Simulation summary

According to PBEsol, Al3As2InSb2 (R3m) has an orientationally averaged effective hole mass (harmonic average) of 0.140 m₀, a Hill-averaged shear modulus GH of 30.23 GPa, a VRH Young's modulus of 77.17 GPa, an elastic modulus C11 of 103.0 GPa and an elastic modulus C12 of 36.90 GPa.

According to PET-MAD-S 1.6+D3(BJ) (machine-learned potential), F5K2NaRb2 (C2/m) has a lowest zone-center optical phonon frequency (negative if imaginary) of 74.26 cm^-1.

At the HSE06 level, SrGeNb2O8 (C2/m) (-3% biaxial strain in the (001) plane) shows a V/N of 15 Å³/atom.

At the r2SCAN+rVV10 level, TiNbMoZn (P4mm) (-2% uniaxial strain along [001]) shows a V/N of 16 Å³/atom.

At the PBEsol level, CdPt2 (P-3m1) (on the lattice of Pt2Ag) shows an ab-plane electron-phonon resistivity at 300 K of 4.004 μΩ·cm, a ρph(300 K) along c of 10.09 μΩ·cm, an electron-phonon coupling strength λ of 0.197 and an electron mean free path λ (300 K) of 18.09 nm.

At the r2SCAN+rVV10+SOC level, B4ScTi2 (Immm) shows a V/N of 10 Å³/atom.

According to r2SCAN, AlCZr2 (R-3m) (on the lattice of Zr2GaC) has an average nearest-neighbour interatomic distance of 2.463 Å and an average nearest-neighbor distance at the 12-coordinate Al site of 3.148 Å.

At the SCAN level, AlGaTi (P-6m2) (on the lattice of ScGaAl) shows a N(E) within ~0.2 eV of EF of 0.659 states/eV per atom and a mean magnitude of the group velocity on the Fermi surface of 3.765 10⁵ m/s.